First-principles data

1. wurtzite GaN [P63mc], Ga on N's site, charge 0, spin 1, about C3v symmetry, nucleus: Ga with 3 N at 1.96 to 1.97 Å and 1 Ga at 2.22 Å, 2.22 Å from the atom with the most spin: DD-PBE0 on HSE06 geometries quadrupole coupling eQVzz/h of ⁶⁹Ga -23.6 MHz, net spin on the atom (in its Voronoi cell) 0.007 electrons